Simulation summary

We ran r2SCAN meta-GGA on Ba(O₂)₂ in C2/c (remark: has imaginary modes; without LO-TO splitting) and found that its highest zone-center phonon frequency is 1260 cm-1.
We ran r2SCAN meta-GGA on La₃Ni₄Ga₂ in C2/m and found that its superconducting temperature at other mu star (0.10) is 4.0 K and its superconducting temperature at other mu star (0.16) is 2.1 K.
We ran r²SCAN + SOC on electrons in ScAlCO in P63mc and found that its Seebeck coefficient at 600 K (doping 1e+18 per cm³) is -684 μV/K, its Seebeck coefficient at 600 K (doping 1e+19 per cm³) is -487 μV/K, its Seebeck coefficient at 600 K (doping 1e+20 per cm³) is -292 μV/K and its Seebeck coefficient at 600 K (doping 1e+21 per cm³) is -127 μV/K.
We ran r²SCAN and r²SCAN+rVV10 on K3AuSe2 in R-3c and found that its electronic permittivity is 3.59, its ionic permittivity is 2.61, its refractive index is 1.89, its birefringence is 0.385, its reflectance below the gap is 0.096 and its electronic polarisability is 22.5 Å³ per formula unit.
We ran r2SCAN meta-GGA on BiMg₂IrO₈ in Cmmm (at 300 K) and found that its median free path (heat carriers) is 60 nm, its median speed (heat carriers) is 3.0 km/s and its median lifetime (heat carriers) is 17 ps.
When CuMgP₂O₇ in P-1 is calculated with r2SCAN meta-GGA, the rms displacement at 298 K (P, a) is 0.066 Å, the rms displacement at 298 K (P, b) is 0.060 Å, the rms displacement at 298 K (P, c) is 0.067 Å, the rms displacement at 298 K (O, a) is 0.087 Å, the rms displacement at 298 K (O, b) is 0.084 Å and the rms displacement at 298 K (O, c) is 0.094 Å.
When SnSi₂O₆ in C2/c is calculated with r2SCAN meta-GGA, the static dielectric constant is 7.
We ran r²SCAN and r²SCAN+rVV10 on vacancy-ordered double perovskite Rb₂PdBr₆ in Fm-3m and found that its highest polar longitudinal frequency is 262 cm-1.